According to r2SCAN+rVV10, the band of the bend of CH bonded to two C and two Mo (mixed with the C-C stretch of CH bonded to two C and Mo; skeletal bend at CH bonded to two C and two Mo; the 2nd highest in wavenumber of 3 such; one mode per cell) at the reacting site after the step aniline → NHPh* + H* (aniline dissociates at a bond to H) on clean Mo(110) (supercell cross-section 1.1 nm²) (remark: the product may have lower forms) has a proportion of the band due to the named motion of 35 %.